Computed values

r²SCAN run on IrGa3 in P42/mnm, No. 136 (remark: has imaginary modes; without LO-TO splitting) finished: top zone-centre optical mode = 304 1/cm
r²SCAN run on monoclinic AlNbO4 (remark: without LO-TO splitting) finished: top zone-centre optical mode = 934 1/cm
r2SCAN+U run on orthorhombic Fe2Mo3O12 (remark: without LO-TO splitting) finished: top zone-centre optical mode = 1002 1/cm
r2SCAN+rVV10 run on Ag2PtF6 in R-3, No. 148 (remark: without LO-TO splitting) finished: top zone-centre optical mode = 576 1/cm
r²SCAN run on chalcopyrite CuBSe2 in I-42d (remark: without LO-TO splitting) finished: top zone-centre optical mode = 579 1/cm
r2SCAN+U+rVV10 run on Fe(N2H5)2(SO4)2 in P-1, No. 2 (remark: without LO-TO splitting) finished: top zone-centre optical mode = 3456 1/cm
r2SCAN+U run on ZnMnO2 in Pna21, No. 33 (remark: without LO-TO splitting) finished: top zone-centre optical mode = 533 1/cm
r²SCAN run on Cs2NaC6N9 in P63/m, No. 176 (remark: without LO-TO splitting) finished: top zone-centre optical mode = 2313 1/cm